DFT results

Si(100)-(2×1), with one Cl on each dimer atom, then modified (Cl replaced by F: 3.4 per nm²), recoil ejection of F from the surface, kick along the outward normal to the F atom, which has 1 F-Si bond to the surface and lies 0.42 Å below the highest atom, 1.18 nm² cell at 0 K, one trajectory after a recoil of 6.889 eV
functional: r2SCAN molecular dynamics
outward z-displacement of F at time 6.74 fs: 0.53 Å
outward z-displacement of F at time 14.9 fs: 1.06 Å
outward z-displacement of F at time 25.32 fs: 1.59 Å
outward z-displacement of F at time 36.3 fs: 2.02 Å
outward z-displacement of F at time 52.45 fs: 2.53 Å
outward z-displacement of F at time 71.13 fs: 3.04 Å